| compound | space group | case | theory | remark | principal ²⁹Si hyperfine value (smallest in size) [MHz] | principal ²⁹Si hyperfine value (middle in size) [MHz] | principal ²⁹Si hyperfine value (largest in size) [MHz] |
|---|---|---|---|---|---|---|---|
| α-quartz SiO2 | - | B–B defect pair (B_Si–B_Si), charge -1, spin 1/2, about C1 symmetry, nucleus: Si with 4 O at 1.60 to 1.63 Å, 3.81 Å from the atom with the most spin | hybrid DFT (HSE06) | the isotropic part lacks core polarization | -1.06 | -1.27 | -2.86 |
| diamond cubic Si | Fd-3m, No. 227 | S–vacancy pair (V_Si–S_Si), charge +1, spin 1/2, about Cs symmetry, nucleus: Si with 4 Si at 2.35 to 2.36 Å, 5.89 Å from the atom with the most spin | hybrid DFT (HSE06) | the isotropic part lacks core polarization | -9.37 | -9.76 | -15.0 |
| 4H-SiC | P63mc | W on Si's site, 4H polytype, charge +1, spin 1/2, on the quasi-cubic site of Si, about Cs symmetry, nucleus: Si with 4 C at 1.88 to 1.89 Å, 3.18 Å from the atom with the most spin | hybrid DFT (HSE06) | the isotropic part lacks core polarization | -56.0 | -56.2 | -68.8 |
| β-Si3N4 | P63/m | Fe on Si's site, charge -1, spin 5/2, about Cs symmetry, nucleus: Si with 4 N at 1.68 to 1.75 Å, 3.05 Å from the atom with the most spin, mean of 2 alike | hybrid DFT (HSE06) | the isotropic part lacks core polarization | -2.31 | -2.67 | -4.23 |
| Si2N2O | Cmc21 | Sn on Si's site, charge -1, spin 1/2, about C1 symmetry, nucleus: Si with 1 O at 1.61 Å and 3 N at 1.66 to 1.75 Å, 3.07 Å from the atom with the most spin | hybrid DFT (HSE06) | this charge is never the stable one; the isotropic part lacks core polarization | 2.76 | 6.52 | 7.48 |
| baddeleyite-type HfO2 | - | Si–N defect pair (Si_Hf–N_O), charge +2, spin 1/2, on the O site with 3 Hf at a mean 2.08 Å, about C1 symmetry, nucleus: Si with 4 O at 1.71 to 1.78 Å and 1 N at 1.82 Å, part of the defect, 1.82 Å from the atom with the most spin | hybrid DFT (HSE06) | the isotropic part lacks core polarization | 23.8 | 25.7 | 26.5 |
| zircon-type HfSiO4 | - | Si on the Hf site, charge -1, spin 1/2, about C1 symmetry, nucleus: Si with 3 O at 1.74 to 1.78 Å, part of the defect and with the most spin | hybrid DFT (HSE06) | the isotropic part lacks core polarization | -2577 | -2580 | -2725 |
| zinc blende Si0.5Ge0.5 | F-43m, No. 216 | silicon–germanium divacancy (V_Si–V_Ge), an ordered alloy, charge -2, spin 1, about Cs symmetry, nucleus: Si with 3 Ge at 2.41 to 2.51 Å, 4.33 Å from the atom with the most spin, mean of 2 alike | hybrid DFT (HSE06) | the isotropic part lacks core polarization | -15.5 | -15.7 | -19.7 |